{"formula": "the reaction CNH* → NH* + C* on N-terminated ε-TaN(10-11)", "xc": "harmonic transition-state theory on RPBE//rev-vdW-DF2", "log10 kf(200 °C) in s⁻¹": -1.4, "log10 kf(300 °C) in s⁻¹": 1.1, "log10 kf(400 °C) in s⁻¹": 3.0, "log10 of the reverse rate constant in s⁻¹ at 300 °C, per site at unit coverages": -5.3}
{"formula": "polar orthorhombic (Pca21) Hf0.5Zr0.5O2 with Gd on 3.12% of the cation sites and Ta on 3.12% of the cation sites", "case": "stress-free, one quasi-random Hf15Zr15GdTaO64 cell", "xc": "hybrid DFT (HSE06)", "remark": "not checked against measurements", "direction-averaged optical permittivity": 4.56}
{"formula": "gas-phase reaction Te(tBu)Cl → TeCl + tBu", "xc": "a collision-limit estimate on ωB97M(2)//PBE0-D3(BJ)", "remark": "not checked against measurements; spin-orbit coupling is treated only roughly", "log10 of the upper-bound first-order rate constant (s⁻¹) in the high-pressure limit at 200 °C": -4.6, "log10 of the upper-bound first-order rate constant (s⁻¹) in the high-pressure limit at 300 °C": -0.5, "log10 of the upper-bound first-order rate constant (s⁻¹) in the high-pressure limit at 400 °C": 2.4}
{"formula": "fluorinated wurtzite ZnO(10-10) with 11.9 F/nm²", "case": "reaction Zn* + F* + Si(CH3)3(OCH3)(g) → Zn(OCH3)* + SiF(CH3)3(g) at a top Zn atom (originally bonded to 4 F and 1 O), 1.34 nm² slab cell", "xc": "ωB97M-V//r2SCAN+rVV10", "remark": "not checked against measurements; the surface is metastable, as it has a lower form", "reaction energy of ligand uptake [eV]": -0.58}
{"formula": "the reaction PH2* → PH* + H* on Mo(110)", "xc": "harmonic transition-state theory on RPBE//rev-vdW-DF2", "log10 kf(200 °C) in s⁻¹": 13.0, "log10 kf(300 °C) in s⁻¹": 13.0, "log10 kf(400 °C) in s⁻¹": 13.0, "log10 of the reverse rate constant in s⁻¹ at 300 °C, per site at unit coverages": 4.1}
{"formula": "reaction Ru(acac)2(CO)2* → Ru(CH3C(O)CHC(CH2)O)(acac)(CO)2* + H* on Ru(0001) precovered with 7.5 H per nm²", "case": "1.59 nm² cell, acac: acetylacetonate", "xc": "harmonic transition-state theory on rev-vdW-DF2", "remark": "this method missed its lab check on clean surfaces' barriers; may be too fast, as any rise to the separated fragments isn't counted", "log10 kf(200 °C) in s⁻¹": 12.7, "log10 kf(300 °C) in s⁻¹": 12.8, "log10 kf(400 °C) in s⁻¹": 12.9}
{"formula": "monoclinic HfO2", "sg": "P21/c", "case": "Ag replacing Hf, μ_tot(q = +2) = 1 μB, μ_tot(q = +1) = 0 μB, q = +1 in a metastable atomic configuration", "xc": "DD-r2SCAN", "remark": "the host itself traps this carrier about as well", "(+/2+) charge transition level above the VBM [eV]": 0.72, "(+/2+) charge transition level below the CBM [eV]": 5.86}
{"formula": "clean anatase TiO2(101) surface", "case": "ordered monolayer of the phosphonic acid C11H25O3P (R-PO(OH)2 → RPO3H* + H*, R = undecyl, H* on a surface anion), packing density 2.58 molecules/nm², 1 per supercell", "xc": "optB88-vdW on rev-vdW-DF2 geometries", "remark": "not checked against measurements", "reaction energy per molecule relative to the uncoated surface and gas-phase molecules (negative = favorable) [eV]": -3.56}
{"formula": "gas-phase reaction GeCl2(C2H4) → GeCl2 + C2H4", "xc": "PBE0-D3(BJ)", "remark": "a ligand is only loosely held", "shortest Ge-C bond length to the leaving ligand in the reactant [angstrom]": 2.720, "d_max(Ge-C) to the leaving ligand in the reactant [angstrom]": 2.878, "total Mayer-Wiberg bond order to the leaving ligand": 0.31, "q_Bader(LG), reactant (LG = leaving group) [e]": 0.09, "vertical electronic dissociation energy (unrelaxed fragments) [kJ mol⁻¹]": 39}
{"formula": "OC(O)CC(O)CFO on the (111) surface of copper", "xc": "r2SCAN+rVV10//rev-vdW-DF2", "remark": "the same calculation in rev-vdW-DF2 missed its lab check; some starts fell apart, so it may be short-lived", "reaction energy of formation from gaseous H2O, CH4, HF and H2 [eV]": 8.83}
{"formula": "CO adsorbed on TiN(111), with a full layer of O in the places of the next N, and H on one O in three", "case": "coverage 1.08 per nm², intact", "xc": "rev-vdW-DF2", "remark": "not checked against measurements; an idealized termination", "adsorption energy E_ads (negative = exothermic) [eV]": -0.24}
{"formula": "amorphous InGaZnO4 (cooled at 270 K/ps)", "case": "O atom (of a hydroxyl; neighbours In at 2.15 Å (which has 5 O), In at 2.18 Å (6 O), In at 2.43 Å (7 O); H at 0.978 Å; 0.98 Å from the defect) at interstitial H (charge +1; as a hydroxyl; nearest metals In at 2.6 Å, In at 2.7 Å, In at 2.8 Å, Ga at 2.8 Å and Zn at 2.9 Å)", "xc": "HSE06 on r2SCAN geometries", "remark": "such values missed their lab check; a learned potential made the glass; includes a lasting rearrangement of the glass", "¹⁷O QCC (C_Q) [MHz]": -5.13, "electric-field-gradient (EFG) asymmetry η": 0.66}